DFT results

[HSE06+D3(BJ)] elemental fluorine [I4/m], at 0.5 GPa (remark: without LO-TO splitting): highest optical phonon frequency at Γ = 1099 cm^-1
[PBEsol] barium digermanide [P3̄m1] (remark: without LO-TO splitting): highest optical phonon frequency at Γ = 213 cm^-1